Calculated properties

1. Sr2MgAlIn2 [Cm], uniaxial strain ε = +0.75% along [010]: r2SCAN longest center-to-vertex distance in the Sr coordination polyhedron 4.303 Å, average transverse strain -0.190 %
2. BaSrCdAs2 [Cmc2_1], ε_biax = -2% in the (001) plane: HSE06 longest center-to-vertex distance in the Sr coordination polyhedron 3.623 Å, out-of-plane strain ε_⊥ for the (001) orientation 2.092 %
3. SrAl4S7 [C2/c], uniaxial strain ε = -2% along [010]: r2SCAN longest center-to-vertex distance in the Sr coordination polyhedron 3.369 Å, average transverse strain 0.401 %
4. SrRu2S4O2 [C2], ε_biax = -2% in the (001) plane: r2SCAN longest center-to-vertex distance in the Sr coordination polyhedron 2.486 Å, out-of-plane strain ε_⊥ for the (001) orientation 2.505 %
5. SrCa3Te2S2 [Cmmm], ε_biax = -1.5% in the (001) plane: r2SCAN longest center-to-vertex distance in the Sr coordination polyhedron 3.126 Å, out-of-plane strain ε_⊥ for the (001) orientation 0.925 %
6. BaSrO4 [Cmmm], +0.5% biaxial strain in the (100) plane: r2SCAN longest center-to-vertex distance in the Sr coordination polyhedron 2.726 Å, out-of-plane strain ε_⊥ for the (100) orientation -0.263 %